When TlSe (I4/mcm) is measured, the bulk modulus is 26.8 GPa (TlSe type (TlSe I), polycrystal, 298 K, high-pressure X-ray diffraction). When tetragonal TlSe is calculated with DFT-LDA, the K_0 is 35 GPa.